LaY2Pd2Al7 [R-3m]
functional: r2SCAN
heat of formation: -0.8 eV/atom

Ba2Te3 [P-1]
functional: r2SCAN+rVV10
heat of formation: -1.6 eV/atom

La2Pt4Sn3Bi [P-4m2]
functional: r2SCAN
heat of formation: -0.9 eV/atom

Sr2Cu4AuSb3 [P-4m2]
functional: r2SCAN
heat of formation: -0.5 eV/atom

Na2Ag2MnCl6 [C2/m]
functional: r2SCAN+U+rVV10
heat of formation: -1.4 eV/atom

BiTa7O19 [P6322]
functional: r2SCAN
heat of formation: -2.9 eV/atom

Ba3Np2N6 [I4/mmm]
functional: r2SCAN
heat of formation: -1.1 eV/atom

C2H8AgAsF6N2 [Pnma]
functional: r2SCAN+rVV10
heat of formation: -1.0 eV/atom